Calculated properties

C$_{\mathrm{B}}$-O$_{\mathrm{N}}$ in zinc-blende BN (charge +1, spin 1/2, about C3v symmetry, nucleus: N with 4 B at 1.54 to 1.56 Å, 3.72 Å from the atom with the most spin, mean of 3 alike) was studied in hybrid DFT (HSE06), where its nitrogen-14 hyperfine interaction tensor eigenvalue closest to zero equals 3.68 MHz, its ¹⁴N A-tensor eigenvalue of intermediate magnitude equals 3.69 MHz, its largest-magnitude principal value of the ¹⁴N hyperfine tensor equals 5.08 MHz and its core polarisation term of the ¹⁴N isotropic HFCC equals -0.29 MHz. Within hybrid DFT (HSE06), Ca$_{\mathrm{Al}}$-V$_{\mathrm{Al}}$ in alpha-Al$_{2}$O$_{3}$ in No. 167 (charge -3, spin 1/2, about C1 symmetry, nucleus: O with 3 Al at 1.79 to 1.91 Å, 2.2 Å from the atom with the most spin) is found to have a ¹⁷O A$_{iso}$ of -62.5 MHz, a ¹⁷O dipolar hyperfine coupling T (A∥ = a$_{iso}$ + 2T) of -39.8 MHz, a C$_{Q}$(¹⁷O) of 5.84 MHz, an EFG asymmetry parameter η of 0.70, a net spin within the atom's Voronoi cell of 0.235 electrons and a s-orbital spin population in the atom's PAW sphere of 0.009 electrons. Within r²SCAN + transition-state theory with a kT/h prefactor, an O vacancy near the (0001)-oriented 4H-SiC/Al$_{2}$O$_{3}$ interface (5.4 Å into the amorphous Al2O3 from interface 1, the Si face, (0001), of 4H-SiC against Al2O3, total charge +1, reaction: H in the O vacancy → the vacancy + H on a nearby anion) (remark: one path at one site in one model; not checked against measurements) is found to have a log10(k$_{f}$/s⁻¹) with zero-point energy correction at 125 °C of -15.4 and a log10(k$_{f}$/s⁻¹) with zero-point energy correction at 400 °C of -3.6. Interstitial C in 3C-SiC in F-43m (3C polytype, charge 0, D2d symmetry, local vibrational mode: the 2nd highest of 2, 2-fold degenerate) was studied in PBEsol at r²SCAN's lattice (remark: the ground state's spin is unsure), where its harmonic wavenumber ν̃ equals 998 cm^-1. the protonolysis channel of the gas-phase AlH(CH$_{3}$)$_{2}$ + HN(CH$_{3}$)$_{2}$ reaction leading to Al(N(CH$_{3}$)$_{2}$)(CH$_{3}$)$_{2}$ + H$_{2}$ was studied in ωB97X-D3(BJ), where its entropy of activation at 298 K with respect to the free reactants (singlet channel, 1 bar standard state) equals -172.8 J/(mol K) and its ΔZPE‡ (singlet, relative to separated reactants) equals -5.2 kJ mol⁻¹. A Cl atom (bonded to Si of the surface) of reacted ClF3 (split into Cl (on Si) and 3 × F (on Si)) on F-terminated Si(100)-(2×1) (one F per dimer atom) (coverage 0.85 per nm²) was studied in HSE06 ΔSCF on r²SCAN+rVV10 geometries (remark: other products may be lower), where its E$_{B}$(Cl 2p3/2) (adsorbate-free surface E$_{vac}$ = 0, calibrated to one experimental line) equals 205.76 eV. Within RPBE, Ti substitution for Si at the (111) TB in MnP-type NiSi (one solute atom per 1.14 nm²) (remark: not checked against measurements; the cut leaves faces that lie above the crystal's plain ones) is found to have a free-surface minus interface segregation energy per solute atom (Rice-Wang, negative = embrittling), with the most stable site on either fracture surface of -0.31 eV. Within r²SCAN on HSE06 geometries, C$_{\mathrm{O}}$-Y$_{\mathrm{Zr}}$ in monoclinic ZrO$_{2}$ (charge 0, spin 1/2, on the O site with 3 Zr at a mean 2.09 Å, about C1 symmetry, nucleus: O with 1 C at 1.44 Å and 3 Zr at 2.24 to 2.26 Å, 1.44 Å from the atom with the most spin) is found to have a C$_{Q}$(¹⁷O) of -7.24 MHz and a net spin within the atom's Voronoi cell of 0.076 electrons. the gas-phase dissociative ionization e⁻ + BCl2(OtBu) → BCl2 + OtBu⁺ (rearranged) + 2 e⁻ was studied in CCSD(T)//ωB97X-D3(BJ) (remark: not checked against measurements), where its thermochemical threshold E$_{th}$(0 K) equals 11.80 eV. a bilayer of H-WSeTe (Se-W-Te from the bottom) on H-WSeTe (Te-W-Se from the bottom) sliding from AbA BcB to AbA CaC stacking (sites lettered from the bottom, anions in capitals) was studied in optB86b-vdW (remark: the same calculation in r2SCAN+rVV10 missed its lab check; sensitive to the choice of valence shells), where its FK-model width of a shear domain boundary equals 3.84 nm. Ta at the Rh(111)/3C-SiC(111) coincidence interface with Si-terminated SiC (one solute atom per 0.75 nm², matched at 4:3 surface cells, rotated by 30°, SiC strained by 0.7% and 0.7%) was studied in DFT-PBEsol (remark: the same calculation in r2SCAN missed its lab check; an idealized interface, with no sites tried inside the SiC; the conductor would break within itself first), where its effect of solute on work of separation, per solute atom, Rice-Wang (positive = cohesion-enhancing, negative = embrittling), Rh-side fracture surface carrying the solute equals -0.28 eV. Within PBE0-D3(BJ)//ωB97X-D3(BJ), the gas-phase ion-pair formation e⁻ + NbF5(SMe2) → NbF5⁻ + Me2S⁺ + e⁻ (remark: not checked against measurements) is found to have a thermochemical threshold E$_{th}$(0 K) of 7.51 eV.